{"formula": "hafnium zirconate", "sg": "Pc", "case": "complex of an oxygen vacancy and a tungsten-for-hafnium substitution, polar orthorhombic phase, Hf and Zr in alternate (001) planes, charge +1, spin 1/2, on the O site with 2 Hf and 2 Zr at a mean 2.19 Å, about C1 symmetry, nucleus: Zr with 6 O at 2.03 to 2.34 Å, 3.35 Å from the atom with the most spin", "xc": "PBEsol on HSE06 geometries", "remark": "hardly checked against measurements for such a metal; the isotropic part lacks core polarization", "anisotropic component (A∥ − A_iso)/2 of the ⁹¹Zr hyperfine tensor [MHz]": 0.88}